First-principles data

rhombohedral AlF3, As interstitial by r2SCAN (remark: the guest may have taken a host atom's site; this charge state isn't settled) → distance from the As atom to its nearest neighbour, F (charge 0) 1.79 Å, distance from the As atom to its nearest neighbour, Al (charge -2) 2.28 Å